| Compound | Symmetry | Case | Functional | Remark | Result |
|---|---|---|---|---|---|
| WN | Cm | - | LDA | - | DOS near E_F (about ±0.2 eV) 0.128 states/eV per atom |
| cubic Nb3 Ru1 | Fm-3m | - | r²SCAN | - | DOS near E_F (about ±0.2 eV) 0.539 states/eV per atom; average Fermi velocity 5.388 10⁵ m/s; unscreened plasma energy averaged over polarisation directions 5.868 eV; product of resistivity and electron mean free path, averaged over directions 9.809 10⁻¹⁶ Ω m²; structural energy difference relative to the P4/mmm form 13.12 meV per atom |
| W2CSi | Pmn21 | - | optB88-vdW | - | DOS near E_F (about ±0.2 eV) 0.484 states/eV per atom |
| tetragonal Co4 Mo1 | I4/m | - | LDA | - | DOS near E_F (about ±0.2 eV) 1.467 states/eV per atom; spin polarisation in the vicinity of the Fermi level -15.85 %; largest local magnetic moment (spin contribution) 0.837 μB |
| Zr2NiSi | P21/m | - | vdW-DF-C09 | - | DOS near E_F (about ±0.2 eV) 0.986 states/eV per atom |
| monoclinic Cu1 Ir2 Rh2 | Cm | at 20 GPa | HISS | - | DOS near E_F (about ±0.2 eV) 0.659 states/eV per atom |
| trigonal S6 Sn1 Ta1 Ti1 | P3m1 | - | r²SCAN | - | DOS near E_F (about ±0.2 eV) 0.306 states/eV per atom |
| tetragonal Cu1 Pb1 Sr1 | I41md | - | r²SCAN+SOC | - | DOS near E_F (about ±0.2 eV) 0.462 states/eV per atom |
| PbSc2RuO6 | R3 | - | optB88-vdW | - | DOS near E_F (about ±0.2 eV) 0.493 states/eV per atom; spin polarisation in the vicinity of the Fermi level -99.00 %; largest local magnetic moment (spin contribution) 1.387 μB |
| trigonal Hf3 Se4 Te2 | P-3m1 | - | r²SCAN+rVV10 | - | DOS near E_F (about ±0.2 eV) 0.126 states/eV per atom |
| trigonal Ir2 Ni1 | P-3m1 | on the lattice of RuIr2 | GGA-PBEsol | - | DOS near E_F (about ±0.2 eV) 1.397 states/eV per atom; average Fermi velocity 3.655 10⁵ m/s; spin polarisation in the vicinity of the Fermi level -20.27 %; largest local magnetic moment (spin contribution) 0.372 μB |
| HfTaB4 | P6/mmm | - | revTPSS | - | DOS near E_F (about ±0.2 eV) 0.210 states/eV per atom |
| monoclinic Al1 In5 | C2/m | - | GGA-PBEsol | - | DOS near E_F (about ±0.2 eV) 0.420 states/eV per atom; unscreened plasma energy averaged over polarisation directions 10.59 eV; product of resistivity and electron mean free path, averaged over directions 6.845 10⁻¹⁶ Ω m² |
| tetragonal Cu1 Ga2 La1 Zn1 | I-4m2 | - | AM05 | - | DOS near E_F (about ±0.2 eV) 0.385 states/eV per atom |
| RbLiZnF6 | P312 | +0.75% uniaxial strain along [0001] | GGA-PBEsol | doubtful: the average over energy may be far from the value at the Fermi level itself, and can even change the other way | DOS near E_F (about ±0.2 eV) 1.237 states/eV per atom |
| monoclinic S3 Se1 Sn1 V1 | Pm | - | MS0 | - | DOS near E_F (about ±0.2 eV) 0.170 states/eV per atom; spin polarisation in the vicinity of the Fermi level 61.18 %; largest local magnetic moment (spin contribution) 1.242 μB |
| tetragonal Cu2 Ni1 Ta1 | P4/mmm | on the lattice of TaNiAl2 | GGA-PBEsol | - | DOS near E_F (about ±0.2 eV) 0.782 states/eV per atom; average Fermi velocity 3.445 10⁵ m/s; unscreened plasma energy averaged over polarisation directions 5.136 eV; intraband plasma energy for polarisation parallel to the basal plane 5.473 eV; intraband plasma frequency ω_p (E ∥ c) 4.384 eV; product of resistivity and electron mean free path, averaged over directions 8.450 10⁻¹⁶ Ω m² |
| hexagonal Ge1 O1 Sc2 | P63/mmc | - | r²SCAN | - | DOS near E_F (about ±0.2 eV) 0.481 states/eV per atom |
| trigonal Eu1 La1 Pt2 Zn2 | P-3m1 | - | r²SCAN | - | DOS near E_F (about ±0.2 eV) 0.736 states/eV per atom; spin polarisation in the vicinity of the Fermi level 22.61 %; largest local magnetic moment (spin contribution) 6.831 μB |
| Y3AlO | Pm-3m | - | LDA (VWN) | - | DOS near E_F (about ±0.2 eV) 0.581 states/eV per atom |
| orthorhombic Ge1 Sn1 | Pmna | -1% uniaxial strain along [010] | GGA-PBEsol | - | DOS near E_F (about ±0.2 eV) 0.106 states/eV per atom; E_strained − E_unstrained 0.750 meV per atom; uniaxial stress σ (positive in tension) -0.757 GPa |
| tetragonal Cd1 Sb2 | I4122 | +1.5% biaxial strain in the (110) plane, other dimensions held | MS2 | - | DOS near E_F (about ±0.2 eV) 0.096 states/eV per atom |
| tetragonal Rb1 S2 Tl3 | P-4m2 | at 0.5 GPa | r²SCAN | - | DOS near E_F (about ±0.2 eV) 0.017 states/eV per atom |
| tetragonal Au2 Y3 Zn1 | P4/mmm | - | GGA-PBEsol | - | DOS near E_F (about ±0.2 eV) 0.697 states/eV per atom; G_H 35.93 GPa; Hill-averaged Young's modulus 94.38 GPa; single-crystal elastic constant C11 122.5 GPa; single-crystal elastic constant C12 66.97 GPa; single-crystal elastic constant C13 64.07 GPa |
| tetragonal Al1 Pt1 Ru1 Ti1 | P4mm | - | TPSS | - | DOS near E_F (about ±0.2 eV) 0.502 states/eV per atom; average Fermi velocity 3.082 10⁵ m/s |
| tetragonal Ag2 Ca3 Si1 | P4/mmm | - | LDA | - | DOS near E_F (about ±0.2 eV) 0.477 states/eV per atom |
| Hf3TaC | Pm-3m | - | r²SCAN+D3(BJ)+SOC | - | DOS near E_F (about ±0.2 eV) 0.926 states/eV per atom |
| tetragonal Se2 V3 | I4/mmm | on the lattice of Nb3Se2 | r²SCAN+rVV10 | - | DOS near E_F (about ±0.2 eV) 0.922 states/eV per atom |
| orthorhombic Ge1 Mo2 Si1 | Pmmm | - | BEEF-vdW | - | DOS near E_F (about ±0.2 eV) 0.859 states/eV per atom; average Fermi velocity 5.010 10⁵ m/s; unscreened plasma energy averaged over polarisation directions 7.223 eV; product of resistivity and electron mean free path, averaged over directions 5.911 10⁻¹⁶ Ω m² |
| orthorhombic Ir2 Pt1 Rh1 | Pmm2 | - | WC | - | DOS near E_F (about ±0.2 eV) 1.077 states/eV per atom; average Fermi velocity 4.424 10⁵ m/s |
| tetragonal Al3 Co2 Ni1 | P4/mmm | - | AM05 | - | DOS near E_F (about ±0.2 eV) 0.618 states/eV per atom |
| Ag3O | P-31m | - | LDA (VWN) | - | DOS near E_F (about ±0.2 eV) 0.185 states/eV per atom |